[WC] tetragonal hafnium silicate in P-421m: theoretical band gap = 3.03 eV; vs experiment: HfSiO4 (amorphous): band gap = 6.0 eV
[r2SCAN] cubic TiNb2 in Fd-3m: theoretical band gap = 0.00 eV
[HISS] Rb2I2BrCl in Cm: theoretical band gap = 3.54 eV
[r2SCAN] La2AsO2 in I4/mmm, on the lattice of Y2AsO2: theoretical band gap = 0.00 eV